Calculated properties

- TaSe2 in Fmm2, orthorhombic, +2% biaxial strain in the (010) plane, other dimensions held: optB86b-vdW density of states within about 0.2 eV of the Fermi level 0.861 states/eV per atom, mean Fermi velocity 2.516 10⁵ m/s
- BiZnMgSbN4 in Pc, monoclinic, -1% biaxial strain in the (001) plane: PBEsol computed band gap 0.81 eV
- CaLa2RhO6 in R-3: HSE12 net magnetic moment 0.10 μB/atom
- PtTiZr2S8 in P2/m, monoclinic, +3.6% uniaxial strain along [010]: HSE06+D3 computed smallest direct gap 1.424 eV, energy relative to the unstrained cell 11.57 meV/atom, uniaxial stress, positive in tension 4.903 GPa
- GeSnO2Br2 in P4mm, tetragonal: r²SCAN (remark: doubtful: it includes the strain energy of another functional's geometry) formation energy -1.00 eV/atom
- C4H9NO4Se in Pc, monoclinic, -0.8% biaxial strain in the (001) plane: r²SCAN+D3(BJ) computed band gap 4.19 eV
- BiZrEr in P4/nmm, tetragonal, at 6 GPa: r²SCAN spin polarisation near the Fermi level -67.37 %, largest spin moment on one atom 2.572 μB
- ZrPbO3 in R-3c, rhombohedral: r²SCAN mean electron effective mass 0.41 m_e
- Cs2IrF6 in Fm-3m: r²SCAN density 5.195 g/cm³, mean distance to the nearest neighbour 2.234 Å, lattice constant a 9.010 Å, mean distance from the Ir site to its 6 nearest neighbours 1.959 Å
- Sn2Ni3Co in P-3m1, trigonal: HSE06 computed band gap 0.00 eV
- LiCaP in P6_3/mmc, hexagonal: LDA mean electron effective mass 0.49 m_e
- RbCN5O2 in Cc, monoclinic: evGW0@PBEsol computed smallest direct gap 6.845 eV